DFT results

rhombohedral Mo2N (R-3m, No. 166) | PBE (remark: doubtful: it includes the strain energy of another functional's geometry) | E_f -0.24 eV atom⁻¹; vs measured: Mo2N (phase not stated): formation enthalpy = -19.5 kcal/mol, or -0.282 eV/atom (298.15 K, combustion calorimetry)